First-principles data

| Formula | Space group | Case | Method | Remark | Result |
|---|---|---|---|---|---|
| 2H-tantalum diselenide | - | [1-100], [0001] shear strain component = +1.12% | HSE06+D3(BJ) | without LO-TO splitting | maximum zone-center phonon frequency (no LO-TO splitting) 285 cm⁻¹ |
| Ir<sub>2</sub>PtCu<sub>2</sub>Al<sub>3</sub> | Cmm2 | - | DFT-PBEsol | - | cell volume per atom 13 A^3/atom |
| beta-thorium tetrachloride | - | - | DFT-r2SCAN | - | average electronic part of the relative permittivity 3.556; static refractive index n(0) averaged over directions 1.886; n<sub>e</sub> − n<sub>o</sub> -0.094 |
| TaNi<sub>5</sub> | P-62m | - | DFT-r2SCAN | - | ΔH<sub>f</sub> -0.2 eV per atom |